DFT results

Q: What does PET-MAD-S 1.6+D3(BJ) (machine-learned potential) give for Li₄AgF₅ (space group #12) ((001) in-plane biaxial strain of -1.5%)?
A: The E_strain is 1.438 meV per atom and the mean in-plane stress σ∥ (positive = tensile) is -1.635 GPa.

Q: What does PBEsol give for W₃GeSi₅ (space group #42) (+4.5% biaxial strain in (001), no Poisson relaxation)?
A: The E_strain is 84.11 meV per atom and the mean in-plane stress σ∥ (positive = tensile) is 19.77 GPa.

Q: What does SevenNet-l3i5+D3(BJ) (machine-learned potential) give for Al4TeSe2S (space group P3m1) (+0.8% uniaxial strain along [1-100])?
A: The E_strain is 0.324 meV per atom and the uniaxial normal stress (compression negative) is 0.491 GPa.

Task: estimate the PBE+rVV10L result for a freestanding sheet of ordered GeTe₀.₇₅S₀.₂₅ (strained +2.4% along both in-plane axes).
Answer: E_strain 7.744 meV per atom and avg. in-plane σ2D (tension > 0) 1.095 N/m

Q: What does PBEsol give for NiCu₅Al₂ (space group #166) ((112̄0) in-plane biaxial strain of -2%) (remark: doubtful)?
A: The E_strain is 10.16 meV per atom.

Q: What does PBE+D3(BJ) give for 1T-HfSe₂ ((0001) in-plane biaxial strain of +0.5%)?
A: The E_strain is 0.329 meV per atom and the mean in-plane stress σ∥ (positive = tensile) is 0.695 GPa.

Q: What does PET-OMAD-S (machine-learned potential) give for C40 VSi₂ (+3% biaxial strain in (0001), no Poisson relaxation)?
A: The E_strain is 26.53 meV per atom and the mean in-plane stress σ∥ (positive = tensile) is 10.58 GPa.

Q: What does rigid-ion Morse (force field) give for 2H-ScCuO2 (space group P63/mmc) (-1.6% biaxial strain in the (0001) plane)?
A: The E_strain is 5.697 meV per atom and the mean in-plane stress σ∥ (positive = tensile) is -4.621 GPa.

Task: estimate the SevenNet-0 (machine-learned potential) result for Sc2InAlO6 (space group R3) (-1% biaxial strain in the (0001) plane).
Answer: E_strain 2.525 meV per atom and mean in-plane stress σ∥ (positive = tensile) -3.586 GPa

Task: estimate the PBEsol result for beta-Ga₂O₃ (space group #12) (under +3.38% shear between [001] and [010]).
Answer: E_strain 1.705 meV per atom and shear stress 1.524 GPa

Q: What does r2SCAN give for pyrite-type CuS₂ (-3% uniaxial deformation along [111], cell otherwise fixed) (remark: doubtful)?
A: The E_strain is 7.707 meV per atom.

Task: estimate the MACE-MPA-0 (machine-learned potential) result for InCu7O4 (space group C2/m) (+2.25% biaxial strain in the (001) plane).
Answer: E_strain 1.978 meV per atom and mean in-plane stress σ∥ (positive = tensile) 0.963 GPa